DFT results

Crystal, Case, Method, Result
gaseous TeI2⁺, "doublet, cation of: tellurium diiodide", ωB97X-D3(BJ), distance from the tellurium centre to a ligand iodine atom 2.573 Å; I-Te-I bond angle 102 deg
gaseous TeI3⁺, "singlet, cation of: tellurium triiodide", ωB97X-D3(BJ), distance from the tellurium centre to a ligand iodine atom 2.608 Å; minimum bond angle θ(I–Te–I) 100 deg; maximum I-Te-I angle 101 deg